Computed values

Task: estimate the transition-state theory on optB88-vdW//r2SCAN+rVV10 result for the reaction Hthd → thd* + H* (by O-H scission, opening one of the surface's Si-O bonds; Hthd = 2,2,6,6-tetramethyl-3,5-heptanedione (enol)) on methylated amorphous SiO₂ as a model for SiOCH, with 2.8 Si–CH₃ nm⁻² and 1.4 OH nm⁻² (A = 1.45 nm², P = 10 Pa) (remark: r2SCAN+rVV10 missed its lab check on sticking probabilities; one patch of a glass that a learned potential made; the slab may have a lower form; with estimated vibrations).
Answer: decadic logarithm of the rate coefficient in s⁻¹ for reaction out of the adsorbed state at 250 °C -5.4